DFT results

[HISS] diamond cubic Si, pair made of a substitutional S dopant and Ni in an interstitial position, M_tot = 0 μ_B at q = +2, M_tot = 1 μ_B at q = +1 (remark: such values missed their lab check): PL band width W(0 K) for electron capture by the +2 state = 0.07 eV, PL band width W(0 K) for hole capture by the +1 state = 0.17 eV
[RPBE-D3//r2SCAN+rVV10] HCHO on hydroxylated anatase TiO2(001) with 4.7 terminal OH per nm², coverage 0.78 per nm², reacted: CH3O2 (with OH from the surface, on Ti) (remark: not checked against measurements; the real surface's reconstruction is left out; other products may be lower): reaction energy for chemisorption from the gas, with reaction at the surface (negative = exothermic) = -0.79 eV
[HSE06] a-InGaZnO (In:Ga:Zn = 2:1:1) with one O atom replaced by N, O site originally coordinated by Ga (1.79 Å), Zn (1.93 Å) and In (2.08 Å), E_F at the CBM, referenced to ½N2 and ½O2 (remark: a learned potential made the glass; not checked against measurements, and a related check on crystals missed; a single hole may be bound too weakly; one site in one model): defect formation energy E^f[X^q] for q = 0 = 4.67 eV
[r2SCAN on r2SCAN+rVV10 geometries] amorphous Si42C10O64 cell representing H-free SiOC with 9 at.% C, reaction Si-O + HF → Si-F + H-O of one molecule with one Si-O bond, attack on Si bonded to 4 O, cleaving one typical 1.61 Å bond to O that bridges 2 Si at 122° (remark: the same calculation in r2SCAN+rVV10 missed its lab check on reaction energies; the glass is a bond-switching model; the attacked bond doesn't fully break): energy of the product minus that of the free molecule plus the empty glass = 0.23 eV
[transition-state theory on r2SCAN+rVV10] clean Ru(0001) surface, reaction [C6H17N2Si]* + CoCp(CO)2 → [C6H17N2Si]Co(C5H5)(CO)* + CO (CoCp(CO)2 = dicarbonyl(cyclopentadienyl)cobalt) at a full inhibitor layer of bis(dimethylamino)dimethylsilane (bound by SiMe2(NMe2)2 → SiC6H17N2* + ½ H2; 1.9 per nm²), 1.57 nm² supercell, gas pressure 10 Pa (remark: not checked against measurements; its electronic state is in doubt; with estimated vibrations): log10(net TOF / s⁻¹) at 150 °C, without competing reactions = -17.8, log10(net TOF / s⁻¹) at 250 °C, without competing reactions = -14.7, log10(net TOF / s⁻¹) at 350 °C, without competing reactions = -12.6
[r2SCAN+rVV10] one Ru atom on free-standing monolayer h-BN with a single B vacancy, at 4% biaxial tension, adatom binding site, substrate supercell of 71 atoms: highest occupied level relative to vacuum on the atom side = -4.55 eV, ε_LUMO relative to E_vac on the atom's side = -3.64 eV
[RPBE] Al-terminated θ-CuAl2(110) / 4 atomic planes of bcc Mo(110) / Al-terminated θ-CuAl2(110) junction, layers given from bottom to top, coincidence supercell of 5:15:5 surface cells, strain ≤ 3.6%, close-packed directions rotated by 2° then 2° from one crystal to the next (remark: the same calculation in r2SCAN missed its lab check; an idealized interface): Dupré work of adhesion W_A between Mo and the CuAl2 on top of it = 2.56 J/m^2
[r2SCAN ΔSCF on r2SCAN+rVV10 geometries] (0001)-oriented β-Si3N4 with surface concentrations of 6.0 × 10¹⁴ OH/cm² and 6.0 × 10¹⁴ NH/cm², surface O atom (bonded to Si, and to Si of the adsorbate; accepting an H bond from N; level with the adsorbate-free surface's top heavy atom) beside the adsorbed product of the step O-H* + SiMe3(NMe2) → O-SiMe3* + HNMe2, adsorption density 0.67 nm⁻² (remark: its lab check passed, but had no case like this; the surface is metastable, as it has a lower form; the product may have lower forms): E_B(O 1s) (adsorbate-free surface E_vac = 0, calibrated to one experimental line) = 537.29 eV
[transition-state theory on rev-vdW-DF2//r2SCAN+rVV10] a-SiO2 with a surface OH coverage of 4.1 per nm², bis(ethylcyclopentadienyl)ruthenium adsorbed on a full inhibitor layer of 2,2,6,6-tetramethyl-3,5-heptanedione (enol) (bound by Hthd + OH* → C11H19O2* + H2O; 1.4 per nm²), less one molecule per cell,, 1.45 nm² surface unit cell (remark: not checked against measurements; one patch of a glass that a learned potential made; the slab has a lower form; with estimated vibrations): activation energy for molecular desorption from the Arrhenius equation at 250 °C = 0.82 eV, log10 k_des (k_des in s⁻¹) for desorption of the intact molecule at 150 °C = 8.5, log10 k_des (k_des in s⁻¹) for desorption of the intact molecule at 250 °C = 10.4, log10 k_des (k_des in s⁻¹) for desorption of the intact molecule at 350 °C = 11.6
[rev-vdW-DF2//r2SCAN+rVV10] a-Al2O3 with a surface OH coverage of 7.2 per nm², reaction O-H* + MoCl5 → O-MoCl4* + HCl at a full inhibitor layer of (dimethylamino)trimethylsilane (bound by SiMe3(NMe2) + H* → SiC3H9* + C2H7N; 2.7 per nm²), less one molecule per cell,, 1.11 nm² surface unit cell (remark: not checked against measurements; one patch of a glass that a learned potential made; the slab has a lower form): apparent barrier (transition state vs. separated reactants) = -1.22 eV, reaction barrier from the adsorbed state = 0.00 eV, ΔE_TS, inhibited minus uninhibited surface, each at its best site = -0.21 eV, reaction energy from the separated reactants to the adsorbed products = -1.71 eV, reaction energy between isolated reactants and isolated products = -1.29 eV
[r2SCAN] amorphous InGaZnO4 quenched at 270 K/ps, Ga atom (bonded to 4 O; 2.34 Å from the defect) at interstitial H (charge +1; as a hydroxyl; nearest metals Ga at 2.3 Å, Ga at 2.5 Å, In at 3.2 Å, Ga at 3.4 Å and In at 3.5 Å) (remark: such values missed their lab check; a learned potential made the glass; includes a lasting rearrangement of the glass): ⁷¹Ga C_Q = 16.1 MHz, electric field gradient asymmetry parameter = 0.51
[PBE0-D3(BJ) on r2SCAN+rVV10 geometries] HfO2 (amorphous), reaction Hf-O + HBr → Hf-Br + H-O of one molecule with one Hf-O bond, one bond selected for low E_TS, r = 1.92 Å, CN(attacked Hf) = 7 O, CN(leaving O) = 2 Hf, θ(Hf–O–Hf) = 113° (remark: a learned potential made the glass; the molecule falls apart with no barrier; the attacked bond doesn't fully break): computed Γ-point band gap of the product supercell = 5.70 eV